First-principles data

Calculations on an O atom (in a molecule with no bond to the surface; bonded to H and C; accepting 2 H bonds from O, donating an H bond to O) of intact adsorbed iPrOH on hydroxyl-terminated α-Al$_2$O$_3$(0001) at a bridging OH coverage of 15.3 nm⁻² (at a coverage of 0.73/nm²) with r²SCAN on r²SCAN+rVV10 geometries yield a Bader charge of O (ground state) of -1.25 e, a Bader charge of O (with the core hole, counting its charge) of -0.74 e and an adsorbate's gain of Bader electrons with the core hole (which overstates the charge transfer) of 0.12.
Calculations on the reaction N-H* + SiMe3(NMe2) → N-SiMe3* + HNMe2 (SiMe3(NMe2) = (dimethylamino)trimethylsilane) on amorphous Si$_3$N$_4$ with surface densities of 4.3 NH$_2$ and 4.3 NH per nm² (1.16 nm² surface unit cell, gas-phase pressure of 10 Pa) with transition-state theory on optB88-vdW//r²SCAN+rVV10 (remark: r2SCAN+rVV10 missed its lab check on sticking probabilities; its edge-sharing tetrahedra may be unusually reactive; one patch of a glass that a learned potential made; the slab has a lower form) yield a Arrhenius activation energy of the reaction from the adsorbed state (250 °C) of 1.33 eV, a log10 of the rate constant of the reaction from the adsorbed state in s⁻¹ (250 °C) of -1.4, a log10 of the reverse rate constant in s⁻¹ (250 °C) of -3.1 and a log10 of the reaction probability per collision (250 °C) of -12.1.
Calculations on the gas-phase dissociation RhH(CO)4 → Rh(CO)4 + H with r²SCAN-D4//ωB97X-D3(BJ) (remark: not checked against measurements) yield a bond dissociation energy at 0 K of 2.78 eV.
With DFT (PBEsol), we obtain for cubic AlPd in P2$_1$3, #198 (remark: not checked against measurements) a Schottky defect formation energy per formula unit (defects far apart) of 3.61 eV, an antisite pair formation energy (defects far apart) of 3.18 eV, a Pd Frenkel pair formation energy (defects far apart) of 5.14 eV and a Al Frenkel pair formation energy (defects far apart) of 5.79 eV.
With r²SCAN+rVV10, we obtain for a free-standing (01-11) film of 6 cation layers cut from hexagonal (P-3m1) La2O3 (orientation referred to a 3.9 Å × 3.9 Å × 6.1 Å cell, 2×1 periodic cell, after adsorption of 1 H$_2$O per 55 Å² on each face) (remark: the same calculation in HSE06 missed its lab check; sensitive to the arrangement of H; the k-mesh can miss a band edge) an ionisation energy (from the bulk band edge, mean of both faces) of 5.34 eV.
With DFT (r2SCAN), we obtain for cleavage on the (100) plane of Mo in Im-3m (cut between atomic planes 1.58 Å apart, reconstructed in a cell of 4.46 × 4.46 Å) (remark: not checked against measurements; r2SCAN probably overstates the clean faces' magnetism) a relaxed work of separation (both faces together, for the lowest structure found in r2SCAN) of 6.84 J/m².
With r²SCAN+rVV10, we obtain for the ligand transfer F* + Hhfac → hfac* + HF, which hands hfac to the added Zr atom (originally bonded to 6 F) on β-ZrF$_4$(100) with one extra ZrF$_4$ unit (in-plane supercell area: 1.54 nm2) a length of the new O-Zr bond in the product of 2.15 Å.
Calculations on an O atom (bonded to 1 In, 1 Ga and 1 Zn; to 2 In and 1 Ga without the defect; 3.59 Å from the defect) at interstitial H (charge -1; as a hydroxyl; nearest metals Ga at 2.4 Å, In at 2.6 Å, In at 2.6 Å, In at 2.6 Å and In at 2.9 Å) in amorphous In-Ga-Zn-O (In:Ga:Zn = 2:2:1) with DFT (r2SCAN) (remark: not checked against measurements; a learned potential made the glass; it may ionize in a larger cell; metals trap two of the electrons, and in HSE06 such forms are almost never as stable as charge +1; without the cell's charged background, about 0.2 eV higher per unit of positive charge; with the core hole its sign may differ) yield an initial-state O 1s binding-energy shift (relative to its element's mean in the defect-free film) of -0.76 eV and an initial-state O 1s binding-energy shift (relative to the same atom without the defect) of -0.88 eV.
With DFT (r2SCAN), we obtain for an O atom (bonded to 3 In and 1 Zn; 3.81 Å from the defect) at an O vacancy holding one H (charge +1; as H on metal; the missing O was bonded to 1 In, 1 Ga and 1 Zn; nearest metals Ga at 1.6 Å, In at 2.1 Å, Zn at 2.4 Å, Zn at 3.2 Å and Zn at 3.3 Å) in amorphous In-Ga-Zn-O (In:Ga:Zn = 1:1:2) (remark: such values missed their lab check; a learned potential made the glass) a quadrupole coupling C_Q of ¹⁷O of 2.88 MHz and a field-gradient asymmetry η of 0.32.
Calculations on L12 Tl$_3$La (relaxed using the r2SCAN functional) with HSE06 + Boltzmann transport with a constant mean free path (remark: not checked against measurements) yield a transverse orbital magnetoresistance Δρ/ρ (averaged over three axes, with field times mean free path at 100 T nm) of 3.8 %, a transverse orbital magnetoresistance Δρ/ρ (averaged over three axes, with field times mean free path at 1000 T nm) of 60 %, a longitudinal orbital magnetoresistance Δρ/ρ (averaged over three axes, with field times mean free path at 100 T nm) of 2.2 % and a longitudinal orbital magnetoresistance Δρ/ρ (averaged over three axes, with field times mean free path at 1000 T nm) of 32 %.
Calculations on the reaction Si-C + NH3 → Si-NH2 + H-C of one molecule with one Si-C bond in amorphous SiOC (9 at.% C, no H, modeled as Si$_{42}$C$_{10}$O$_{64}$) (attack at Si with 3 O and 1 C nearest neighbors, breaking a typical 1.89 Å bond to C, which has 4 Si neighbors and bond angles of 107°, 114° and 117° with that bond) with transition-state theory on r²SCAN+rVV10 (remark: not checked against measurements; the glass is a bond-switching model; other bonds change too; may be several orders of magnitude too high; includes the molecule's move from another atom, where it may react more easily; no tunnelling or back reaction) yield a log10 of the rate constant in s⁻¹ (once the molecule is beside the bond, 25 °C) of -33.5.
With hybrid DFT (HSE06), we obtain for Zn on Si's site next to interstitial Cu in diamond cubic Si in Fd-3m (charge +1, spin 1, about C3v symmetry, nucleus: Cu with 1 Zn at 2.34 Å and 6 Si at 2.55 to 2.58 Å, part of the defect, 2.58 Å from the atom with the most spin) (remark: transition-metal guests' couplings missed their lab check; the ground state is unsure; probably depends on the cell's size; much of the isotropic part may be the PAW potential's error; the orbital term is left out, and may be large) an isotropic ⁶³Cu hyperfine coupling a of -82.9 MHz.
With HSE06 on r²SCAN+rVV10 geometries, we obtain for tetragonal Hf$_{0.5}$Zr$_{0.5}$O$_2$ (P42/nmc) with cation sites 12.5% occupied by Nb and 3.12% vacant as charge compensation (fully relaxed Zr$_{14}$Hf$_{13}$Nb$_4$O$_{64}$ supercell, one special quasi-random structure) (remark: not checked against measurements; the tetragonal cell is distorted, and is tetragonal only on average) a highest filled level relative to the polar Pca21 phase's (aligned at the anions) of -0.07 eV and a lowest empty level relative to the polar Pca21 phase's (aligned at the anions) of 0.16 eV.
With r²SCAN+rVV10, we obtain for a 0°-aligned InSe bilayer with one layer shifting laterally from AbbA BccB to AbbA CaaC registry (-4% in-plane biaxial strain, sites labeled bottom to top, uppercase for anions and lowercase for cations) (remark: not checked against measurements) a peak interlayer shear stress of 255 MPa, a 2D elastic constant C11 of one layer of 75.8 N/m and a 2D elastic constant C12 of one layer of 27.0 N/m.
Calculations on a Ga atom (bonded to 4 O; 3.69 Å from the defect) at interstitial H (charge -1; as H on metal; nearest metals Zn at 1.7 Å, Zn at 1.7 Å, Zn at 2.6 Å, Zn at 2.8 Å and Zn at 3.3 Å) in amorphous InGaZnO$_4$ (a-InGaZnO$_4$) with HSE06 on r²SCAN geometries (remark: such values missed their lab check; a learned potential made the glass; usually not the lowest form at this charge; includes a lasting rearrangement of the glass) yield a quadrupole coupling C_Q of ⁷¹Ga of -19.4 MHz.
With r²SCAN with HSE06 band edges, we obtain for a Be atom occupying a B lattice site ($\mathrm{Be_{B}}$) in monoclinic Al$_7$BN$_8$ in Cm, #8 (atomically ordered alloy, each species in equilibrium with its pure elemental phase) (remark: not checked against measurements) a formation energy with Fermi level in mid gap of -1.04 eV and a most stable charge with Fermi level in mid gap of -1 e.
With r²SCAN-D4//ωB97X-D3(BJ), we obtain for the gas-phase dissociative electron attachment e⁻ + HfCl2Br → HfClBr⁻ + Cl (remark: not checked against measurements) a thermochemical threshold energy at 0 K of 4.14 eV.
With hybrid DFT (HSE06), we obtain for interstitial Cl in amorphous In-Ga-Zn-O with an In:Ga:Zn atomic ratio of 2:1:1 (at a site where it rests at charge -1 as a chloride ion, with Cl bonded to Zn at 2.34 Å, Zn at 2.37 Å, Ga at 2.69 Å, Fermi level at the conduction band minimum, against ½Cl2) (remark: a learned potential made the glass; not checked against measurements; one site in one model) a formation energy (charge -1) of -0.40 eV.
With ωB97M-V//ωB97X-D3(BJ), we obtain for removal of one neutral oxygen atom from gaseous CoO$_2$⁻ to leave CoO⁻ (remark: not checked against measurements; a ground state's spin is unsure) a dissociation energy at 0 K of 5.00 eV.
With ωB97M-V//ωB97X-D3(BJ), we obtain for the gas-phase dissociation InMe2(OAc)⁻ (rearranged) → InMe(OAc) + CH3⁻ (remark: not checked against measurements) a dissociation energy at 0 K of 2.98 eV.
Calculations on off-center N on the Si site in cubic Ni$_3$Si (trinickel silicide) in Pm-3m, #221 with DFT (r2SCAN) (remark: not checked against measurements) yield a formation energy relative to that of N's most stable site (extreme Ni-rich limit, where a native defect costs no energy) of 0.29 eV, a formation energy relative to that of N's most stable site (extreme Si-rich limit, where a native defect costs no energy) of 1.86 eV and a formation energy relative to that of N's most stable site (chemical potentials midway between their two extremes) of 1.07 eV.
With DFT-LDA, we obtain for a perovskite (SrTiO$_3$)_4 cell with Gd occupying 2 of the Sr positions and 1 more left vacant (minimum-energy configuration among those sampled, fully optimized, Pm symmetry, a ≤ b ≤ c in pseudocubic notation, monodomain, clamped-cell response at 0 K) (remark: the same calculation in r2SCAN+rVV10 missed its lab check; the cell is polar, so this may be a frozen ferroelectric's response; omits the quantum motion that keeps real SrTiO3 non-polar) a permittivity between fields of ±1 MV/cm (along c) of 68.0, a polarization induced by 1 MV/cm (along c) of 5.93 μC/cm² and an energy density stored at 1 MV/cm (along c) of 2.90 J/cm³.
Calculations on gaseous VOBr⁻ (quartet, anion of: bromooxovanadium) with ωB97X-D3(BJ) yield a zero-point energy of 0.081 eV.
Calculations on P on Al's site in zinc-blende AlAs in F-43m (charge +2, no free-carrier scattering, 1e20 defects/cm³) with PBEsol (partly with r²SCAN force constants) + T-matrix and Boltzmann transport (remark: the same calculation in r2SCAN missed its lab check on dopants that give free carriers; the defect's scattering is probably a little low) yield a lattice thermal conductivity at 200 K of 68.6 W/(m K), a lattice thermal conductivity at 400 K of 35.0 W/(m K) and a lattice thermal conductivity at 600 K of 22.9 W/(m K).
With r²SCAN+rVV10//rev-vdW-DF2, we obtain for rhodium (211) substrate carrying an adsorbed layer of atomic fluorine (periodic surface cell of 1.07 square nanometres) (remark: the surface itself rearranges; the energy of spin polarization is rev-vdW-DF2's; may be far too high, as forms that rebuild the surface were set aside; the slab's lower magnetic state isn't used) a mean formation energy per adsorbate (22.5 per nm², against F2(g)) of -2.21 eV.
With rev-vdW-DF2, we obtain for the cleavage of one H atom from adsorbed CH$_3$CH$_2$CHC to form CH$_3$CHCHC* and H* on the Sc/Si termination of ScSi(010) (axes chosen so that c < a < b) (remark: the program warned about an electronic state) a C-H distance in the transition state (breaking bond) of 1.80 Å, a magnitude of the transition state's imaginary frequency (rigid slab) of 790 cm-1, a net Bader charge on the adsorbate in the transition state of -2.23 e and a zero-point correction to the forward barrier of -0.15 eV.
With r²SCAN on HSE06 geometries, we obtain for a Cu atom occupying a Si lattice site ($\mathrm{Cu_{Si}}$) in 4H-carborundum (4H polytype, charge +1, spin 1, on the hexagonal site of Si, about C1 symmetry, nucleus: Si with 4 C at 1.87 to 1.89 Å, 1.87 Å from the atom with the most spin) (remark: the isotropic part lacks core polarization) an isotropic ²⁹Si hyperfine coupling a of 8.37 MHz and an axial ²⁹Si hyperfine coupling b (A∥ = a + 2b) of -0.35 MHz.
Calculations on interstitial Cl in amorphous In-Ga-Zn-O with an In:Ga:Zn atomic ratio of 1:2:1 (vs. ½Cl$_2$, Fermi level set to the CB edge, relaxed site structure for q = -1: twofold-coordinated chloride, r(Cl–Zn) = 2.30 Å and r(Cl–In) = 2.94 Å) with DD-PBE0 (remark: a learned potential made the glass; not checked against measurements; one site in one model) yield a formation energy (charge -1) of -0.47 eV.
With B2GP-PLYP-D3(BJ)//ωB97X-D3(BJ), we obtain for the gas-phase dissociative electron attachment e⁻ + n-C3F7OCH3 → CH3OCFCF2CF3 + F⁻ (parent molecule: heptafluoropropyl methyl ether) (remark: not checked against measurements) a thermochemical threshold energy at 0 K of 1.68 eV.
Calculations on a missing O atom near the interface of Al$_2$O$_3$ with 4H-SiC(0001) (amorphous Al$_2$O$_3$ on 4H-SiC(000-1) (C face), interface no. 2, 4.3 Å from the interface into the Al$_2$O$_3$, site with 3 Al nearest neighbours) with TASK (remark: one site in one model; not converged with the cell's size; a lower structure may be missing; the same calculation in HSE06 missed its lab check) yield an effective correlation energy U (charge +1) of 0.21 eV.
Calculations on SiF$_2$* → SiF* + F* on Ru(0001) with harmonic transition-state theory on RPBE//rev-vdW-DF2 yield a log10 of the forward rate constant in s⁻¹ (200 °C) of 1.3, a log10 of the forward rate constant in s⁻¹ (300 °C) of 3.3, a log10 of the forward rate constant in s⁻¹ (400 °C) of 4.7, a log10 of the backward rate constant in s⁻¹ (300 °C, per site at unit coverages) of 9.5 and a log10 of the reaction probability per collision from the gas (300 °C) of 0.0.
With HISS, we obtain for Al on Ga's site with added F near the interface of amorphous SiO2 on amorphous InGaZnO4 (model 2) (6.4 Å into the amorphous InGaZnO4 from interface 1) (remark: one site in one model; the glass itself may hold the carrier; includes a wider rearrangement of the stack; an unsure charge correction; its depth differs with its charge; the same calculation in HSE06 missed its lab check) a transition level above valence band of amorphous InGaZnO4 (+3/+2) of 0.64 eV.